First-principles data

When a Ga atom (neighbours O at 1.79, 1.85 and 1.93 Å; nearest metal Zn at 2.92 Å; 1.85 Å from the defect) with the most spin in its sphere at an O vacancy (charge +1; the missing O was bonded to 1 In and 2 Ga; nearest metals Ga at 1.9 Å, In at 2.2 Å, Ga at 2.6 Å, Zn at 3.2 Å and Zn at 3.3 Å) in InGaZnO4 in a low-density amorphous state at 4.75 g/cm³ is calculated with DFT-r2SCAN (remark: a learned potential made the glass; this form is never the stable one in HSE06), the net s spin on the atom (in its PAW sphere) is 0.059 electrons, the net p spin on the atom (in its PAW sphere) is 0.072 electrons and the net d spin on the atom (in its PAW sphere) is 0.013 electrons. When the etch step (*O)SiF3 + H2O(g) → *OH + SiF3(OH)(g) (H2O breaking the last Si-O back bond; once the site has reacted with 1 HF) on SiO2(0001) (α-quartz) with a surface hydroxyl density of 9.7 nm⁻² in the form of geminal silanols (surface unit cell of 1.44 nm²) is calculated with rev-vdW-DF2//r2SCAN+rVV10 (remark: not checked against measurements), the adsorption energy before reaction (negative if bound) is -0.37 eV, the reaction energy (from the separated reactants to the separated products) is 0.01 eV, the reaction energy (from the separated reactants to the separated products, at the best site found) is -0.04 eV, the reaction energy (from the separated reactants to the adsorbed products, before desorption) is -0.45 eV and the desorption energy of the gaseous product is 0.46 eV.